Computed values

r²SCAN + transition-state theory with r²SCAN vibrations gives Sc vacancy in ScSi [Cmcm] (remark: this method missed its lab check on diffusion in compounds) a log10 D$_d$ ∥ a (defect diffusivity in cm²/s, T = 300 °C) of -21.0.
r²SCAN+rVV10 gives the reaction Al(CH3CN)2* + 3 F* → Al vacancy + AlF3(CH3CN)2(g) at a top Al atom (originally bonded to 3 O and 3 F) on fluorinated α-Al$_2$O$_3$(0001) with 15.3 F/nm² (surface unit cell of 1.37 nm²) (remark: not checked against measurements; a state may be metastable) a desorption energy of the volatile etch product of 3.08 eV.
r²SCAN+rVV10//rev-vdW-DF2 predicts that the reaction Ir(CH3NC(CH3)NCH2)* → Ir* + CH3NC(CH3)NCH2* on Ir(111) (remark: the same calculation in rev-vdW-DF2 missed its lab check) has an E$_a$ from the adsorbed reactant of 0.90 eV.
scalar-relativistic MP2 predicts that the isolated neutral Br–Sr diatomic system (head-on approach along the lowest potential curve found, at the stated c.m. energy) (remark: not checked against measurements) has a minimum interatomic separation R$_{min}$ in a collision at 1 eV of 2.020 Å, a minimum interatomic separation R$_{min}$ in a collision at 3 eV of 1.934 Å, a minimum interatomic separation R$_{min}$ in a collision at 10 eV of 1.746 Å, a minimum interatomic separation R$_{min}$ in a collision at 30 eV of 1.489 Å, a minimum interatomic separation R$_{min}$ in a collision at 100 eV of 1.156 Å and a minimum interatomic separation R$_{min}$ in a collision at 300 eV of 0.875 Å.
HISS + one-dimensional multiphonon theory with HSE06 coupling gives $\mathrm{B_{i}}$ in monoclinic HfO$_2$ (net spin moment: 1 μB for charge +2, 0 μB for charge +1, metastable defect configuration for charge +1) (remark: one charge is never the lowest (negative U); other routes probably dominate; near or past the s-wave limit, so it only shows fast capture; such values missed their lab check badly, and real capture can be far faster) an electron capture cross-section σ$_n$ at room temperature via direct multiphonon emission, defect charge q = +2 before capture of 9.3e-15 cm².
DFT (r2SCAN) gives an O atom (bonded to 1 In, 1 Ga and 1 Zn; 2.16 Å from the defect) at interstitial H (charge +1; as a hydroxyl; nearest metals Ga at 2.4 Å, Zn at 2.5 Å, Zn at 2.7 Å, Zn at 2.7 Å and Zn at 3.2 Å) in amorphous InGaZnO$_4$ with a low mass density of 4.75 g cm⁻³ (remark: not checked against measurements; a learned potential made the glass; without the cell's charged background, about 0.2 eV higher per unit of positive charge; with the core hole its sign may differ) an initial-state O 1s core-level shift (CLS) from the mean O binding energy in the defect-free film of -0.04 eV and an O 1s binding energy shift without final-state effects, relative to the same atom in the absence of the defect of 0.30 eV.
scalar-relativistic r²SCAN predicts that an isolated pair of neutral Co and Sr atoms (lowest electronic state found, spin-unrestricted) has a ⟨S^2⟩ at 2 Å separation of 1.00 and a ⟨S^2⟩ at 2.2 Å separation of 1.15.
scalar-relativistic Hartree-Fock gives the isolated neutral K–La diatomic system (head-on approach along the lowest potential curve found, at the stated c.m. energy) (remark: not checked against measurements) a minimum interatomic separation R$_{min}$ in a collision at 1000 eV of 0.606 Å and a minimum interatomic separation R$_{min}$ in a collision at 3000 eV of 0.417 Å.
HISS gives N_O in amorphous In-Ga-Zn-O (In:Ga:Zn = 5:1:3) (fourfold-coordinated O site, originally 1.92 Å from Ga, 2.14 Å from Zn, 2.26 and 2.28 Å from two In) (remark: a learned potential made the glass; not checked against measurements, and a related check on crystals missed; one site in one model) an energy change on filling the oxygen vacancy from ½N$_2$ (charge 0 before and -1 after, Fermi level at the conduction band edge, negative if favourable) of -1.22 eV and an energy change on filling the oxygen vacancy from ½N$_2$ (charge +2 before and -1 after, Fermi level at the conduction band edge, negative if favourable) of -1.17 eV.
r²SCAN+rVV10 predicts that the reaction O-H* + SiPh(OMe)3 → O-Si(OMe)3* + C6H6 (first ligand exchange) on amorphous SiO$_2$ surface bearing 4.1 OH groups per nm² (surface cell area 1.45 nm²) (remark: one patch of a glass that a learned potential made) has a Si–O distance for the bond formed in the reaction, in the product of 1.61 Å.
rev-vdW-DF2 predicts that an adlayer of PhMe on Mo(110) (1.12 nm² cell) (remark: not checked against measurements) has a ΔE$_{ads}$ per adsorbate (mean, 0.9 nm^-2, negative = exothermic) of -2.58 eV, a ΔE$_{ads}$ per adsorbate (mean, 1.8 nm^-2, negative = exothermic) of -2.49 eV and a ΔE$_{ads}$ per adsorbate (mean, 2.7 nm^-2, negative = exothermic) of -1.98 eV.
PBE0-D3(BJ) gives gaseous InF3(C2H4) an In-F internuclear separation (center-ligand) of 1.941 Å, an In-C internuclear separation (center-ligand) of 2.644 Å, an IAO net atomic charge on the central indium atom of 1.63 e and a net Bader charge on the In center of 2.01 e.
PW6B95-D3(BJ)//ωB97X-D3(BJ) predicts that the gas-phase oxidative addition IrCl(CO)2 + HCl → IrHCl2(CO)2 (remark: the same calculation in ωB97M-V missed its lab check on transition metals' reaction enthalpies) has a Δ$_r$H(298 K) of -87.6 kJ mol⁻¹.
RPBE on r²SCAN+rVV10 geometries predicts that single Ru atom on freestanding monolayer 1H-MoSe$_2$ with one Mo and three adjacent Se atoms removed from the upper face (remark: the same calculation in r2SCAN+rVV10 missed its lab check) has a depth of the deepest binding site below the free-atom energy (positive if bound) of 6.19 eV, a ΔE$_{TS}$ for atom permeation, referenced to the gas-phase atom of -5.10 eV, an energy at the most stable site relative to an adatom on the pristine sheet of -4.28 eV and an energy at the through-sheet saddle point with respect to an adatom on the defect-free sheet of -3.20 eV.
r²SCAN+rVV10 on r²SCAN geometries gives (10-10) cleavage through a layer of interstitial H in aluminum nitride AlN [P6$_3$mc, #186] (wurtzite, 1.62 H atoms/nm² (1 per 4 primitive surface cells), charge-neutral supercell, cleaved across an interlayer spacing of 1.79 Å, both faces terminated by Al and N) (remark: not checked against measurements) a change in the work of rigid separation from the pure host value, per hydrogen atom of -1.10 eV, a critical stress σ$_c$ for rigid cleavage, estimated at the r²SCAN peak-stress opening of 43.8 GPa and a peak traction change Δσ$_{max}$/σ$_{max}$,0 relative to the pure crystal (estimated at the r²SCAN peak opening) of -3.4 %.
HSE06 on r²SCAN geometries gives an In atom (bonded to 6 O at 2.05 to 2.39 Å) in amorphous multicomponent oxide with In, Ga and Zn cations in a mole ratio of 4:1:1 (pristine, quenched model 4) (remark: such values missed their lab check, which had only other elements; a learned potential made the glass) a nuclear quadrupole interaction constant C_Q(¹¹⁵In) of -238 MHz.